Computed values

Calculations on Ta3Rh5 (Cmmm) (+1.2% biaxial strain in the (010) plane) with r2SCAN yield a mean density of states in a window of roughly ±0.2 eV centred on E_F of 0.740 states/eV per atom, an E_strained − E_unstrained of 4.889 meV atom⁻¹ and a mean in-plane normal stress in the tension-positive convention of 4.325 GPa. With rev-vdW-DF2, we obtain for CrPSe4 (C2/m) a mean density of states in a window of roughly ±0.2 eV centred on E_F of 0.522 states/eV per atom, a spin polarization near the Fermi level of 30.57 % and a highest spin moment of any atom of 2.421 Bohr magnetons. With r2SCAN+D3(BJ), we obtain for YFeI (P-3m1) a cell volume per atom of 26.3 A^3/atom. With PBEsol, we obtain for MgScTa (I4mm) a Debye characteristic temperature from elastic data of 266.1 K. With HSE06, we obtain for BaCaPb (Pnma) (under 4 GPa pressure) a theoretical minimum vertical band gap of 0.622 eV. With EAM (force field), we obtain for Fe4PtPdNi2 (Cmmm) a cell volume per atom of 12.1 A^3/atom. With PBE0-1/3, we obtain for C5H5NTe3 (P-1) (under 3 GPa pressure) (remark: doubtful) a theoretical bandgap of 1.82 eV. Calculations on In7NP6 (R3m) with MACE-MPA-0 (machine-learned potential) yield a G_VRH of 28.10 GPa, an E_Hill of 74.38 GPa, a stiffness matrix element C11 of 112.7 GPa, a stiffness matrix element C12 of 51.13 GPa, a stiffness matrix element C13 of 44.80 GPa and a stiffness matrix element C33 of 125.8 GPa. With PET-OMat-S (machine-learned potential), we obtain for CrPd2 (P21/m) a G_VRH of 58.26 GPa, an E_Hill of 151.4 GPa, a Hill-averaged Poisson ratio of 0.299, an aggregate compressional wave velocity V_P of 4.557 km s⁻¹, a polycrystalline transverse sound velocity of 2.439 km s⁻¹ and a Debye characteristic temperature from elastic data of 329.1 K. Calculations on UCu2P2O10 (C2/m) with HLE17 yield a total magnetic moment per atom of 0.00 Bohr magnetons per atom. With r2SCAN, we obtain for Mg2Zr2AgPdIn2 (P-4m2) a volumetric mass density of 7.047 g/cc, a mean nearest-neighbour distance of 2.943 Å, a lattice parameter a of 4.846 Å, a c of 6.771 Å and a ⟨d⟩ from the Ag site to its 8 NNs of 2.978 Å. With HSE06+D3(BJ), we obtain for C10H8Br2I2Sb2Pt (P-1) (remark: doubtful: it includes the strain energy of another functional's geometry) a formation energy per atom of 0.09 eV per atom.